Within HSE06, CrCs₂ClBr₅ (No. 107) (+2.4% (001) biaxial strain) is found to have a net moment of 0.2 μB/atom. RhMnSrAs₂ (No. 22) was studied in MACE-MPA-0 (machine-learned potential), where its bulk modulus equals 65 GPa.